DFT results

At the PBEsol level, a neutral O vacancy (site 3 of 8) in Mg3Al2GeO8 (Cm) (28-atom cell, from the pure elements) shows an E_f of 3.57 eV.
According to PBEsol, the (010) surface of Ca2Fe2Ge2N (C2/m) (3.9 Å film) has an electronic density of states near the Fermi level (within about 0.2 eV) of 0.589 states/eV per atom.
At the PBEsol level, a (110) film of Ta4Rh (around 10 Å thick, {310} surface in the parent cubic setting, substitutional Ti on the outermost Ta sites) shows a work function Φ of 3.73 eV.
At the r2SCAN level, Hf substituting for Ag (site 1 of 2) in 4H-Ag (P63/mmc) (1 in 36) shows a lattice constant a of 2.912 Å, a lattice constant c of 9.477 Å, an average distance from the dopant site to its 12 nearest neighbors of 2.913 Å and a ΔV/V (per-atom volumes) of 0.470 %.